Computed values

Crystal  Symmetry  System  Method  Remark  Result
ordered Hg0.25Cd0.75Te  P-43m, #215  tellurium-on-mercury antisite defect  r²SCAN+rVV10 with HSE06 band edges  -  transition level ε(2+/+) measured from the VBM 0.14 eV; transition level ε(2+/+) measured down from the CBM 0.98 eV; transition level ε(+/0) measured from the VBM 0.36 eV; transition level ε(+/0) measured down from the CBM 0.76 eV
alpha-quartz silica  -  arsenic incorporated on the silicon sublattice paired with sulfur incorporated on the oxygen sublattice  r2SCAN meta-GGA  -  binding energy E_b (> 0 is attractive) for As_Si^+ + S_O^0 ⇌ (As_Si–S_O)^+ 1.02 eV; binding energy E_b (> 0 is attractive) for As_Si^0 + S_O^0 ⇌ (As_Si–S_O)^0 1.14 eV; binding energy E_b (> 0 is attractive) for As_Si^- + S_O^0 ⇌ (As_Si–S_O)^- 1.22 eV
aluminum nitride  -  carbon incorporated on the nitrogen sublattice paired with hafnium incorporated on the aluminum sublattice  PBE0  -  binding energy E_b (> 0 is attractive) for C_N^0 + Hf_Al^+ ⇌ (C_N–Hf_Al)^+ 0.32 eV; binding energy E_b (> 0 is attractive) for C_N^- + Hf_Al^+ ⇌ (C_N–Hf_Al)^0 0.96 eV; binding energy E_b (> 0 is attractive) for C_N^- + Hf_Al^0 ⇌ (C_N–Hf_Al)^- 0.31 eV
ordered In0.2Al0.8Sb  Imm2, #44  antimony-on-aluminum antisite defect, defect at 4d (0, 0.2, 0.0), synthesis conditions under which it forms most readily  r²SCAN+rVV10 with HSE06 band edges  further charges may be stable  formation energy with the Fermi level at midgap 1.50 eV
K6Pb2O5 (2 0 3)  P-1, #2  outermost layer Pb (out of PbO), subsurface half a layer of K12Pb2O8, O (out of PbO) and PbO, from the bulk band edges  HSE06 hybrid DFT  -  E_vac − E_CBM 0.68 eV
KNdS2  R-3m  interstitial S  r²SCAN+rVV10 with HSE06 band edges  further charges may be stable; 4f levels left out  transition level ε(2+/0) measured from the VBM 0.55 eV; transition level ε(2+/0) measured down from the CBM 2.57 eV; transition level ε(0/2-) measured from the VBM 2.84 eV; transition level ε(0/2-) measured down from the CBM 0.29 eV
Sc4BS3 (0 1 0)  Cmmm, #65  outermost layer Sc, subsurface 2 S and, on the other side, outermost layer Sc2BS, subsurface Sc  r2SCAN meta-GGA  -  average surface energy 0.91 J m⁻²; directionally averaged mean tensile surface stress f 1.7 N/m
FexSn1−xPt3 (x = 0.5)  Pm-3m, #221  random solid solution  r2SCAN meta-GGA  -  energy of mixing 13.4 meV/atom; symmetric Margules parameter W 0.215 eV per shared site; net spin moment m_s 0.00 μB/atom; mass per unit volume 18.02 g cm⁻³; deviation from Vegard's law, (V − V_Vegard)/V_Vegard 0.2 %